Within r2SCAN, an H on metal at an O vacancy holding one H (charge -1; with two electrons trapped on metals) in amorphous oxide of Ga and Zn in the atomic ratio 1:1 (remark: such values missed their lab check, which had only other elements; a learned potential made the glass; some sites may ionize in a larger cell; some sites aren't minima in HSE06; some sites include a lasting rearrangement of the glass) is found to have a ²H nuclear quadrupole coupling constant C_Q (mean absolute value, 27 sites) of 0.070 MHz, a minimum magnitude of the ²H quadrupolar coupling constant C_Q over 27 sites of 0.044 MHz, a ²H nuclear quadrupole coupling constant C_Q (absolute value, maximum over 27 sites) of 0.090 MHz, a 1σ spread in the magnitude of C_Q(²H) across 27 sites of 0.012 MHz, a ²H NQCC magnitude abs(C_Q), averaged over the 3 sites where it is bonded to 1 Ga of 0.078 MHz and a ²H NQCC magnitude abs(C_Q), averaged over the 4 sites where it is bonded to 2 Ga of 0.081 MHz.
A hydroxyl's H at interstitial H (charge -1; with two electrons trapped on metals) in a-InGaZnO4 at a low density of 5.24 g/cm³ was studied in LAK on r²SCAN geometries (remark: such values missed their lab check, which had only other elements; a learned potential made the glass; some sites may ionize in a larger cell; some sites aren't minima in HSE06; most sites include a lasting rearrangement of the glass; most sites are probably less stable than at charge +1), where its site-averaged ²H NMR quadrupolar coupling magnitude C_Q (7 sites whose oxygen is bonded to 1 indium and 1 zinc neighbours) equals 0.290 MHz and its site-averaged ²H NMR quadrupolar coupling magnitude C_Q (4 sites whose oxygen is bonded to 1 indium and 2 zinc neighbours) equals 0.275 MHz.
A hydroxyl's H at interstitial H (charge +1) in amorphous phase of In-Ga-Zn-O with 2:1:3 cation stoichiometry was studied in HSE06 on r²SCAN geometries (remark: such values missed their lab check, which had only other elements; a learned potential made the glass; some sites include a lasting rearrangement of the glass), where its size of the quadrupole coupling C_Q of ²H (mean over the 5 sites where its O is bonded to 1 In, 1 Ga and 1 Zn) equals 0.250 MHz, its site-averaged ²H NMR quadrupolar coupling magnitude C_Q (5 sites whose oxygen is bonded to 1 indium and 2 zinc neighbours) equals 0.203 MHz and its site-averaged ²H quadrupolar coupling magnitude abs(C_Q) over 5 sites with the host O bonded to 3 Zn equals 0.230 MHz.